Calculations on LuScTe₂BrCl [Pmm2] (under biaxial strain of +1.5% in the (001) plane) with HSE06+D3 yield a longest distance from Lu to its first shell of neighbours of 3.008 Å and a strain normal to the (001) plane of -0.592 %.
Calculations on V2Ag2C [R-3m] with HSE06 yield an energy of formation of -0.22 eV per atom.